DFT results

LDA run on AlN in the flat-layer P6_3/mmc-type hexagonal structure (planarity imposed), with Mg on 25% and Ta on 12.5% of cation sites, Al30Mg12Ta6N48 SQS supercell, one configuration, coherent with wurtzite (0001) at -1% biaxial strain (remark: the same calculation in HSE06 missed its lab check) finished: calculated band gap (counting any defect levels) = 0.6 eV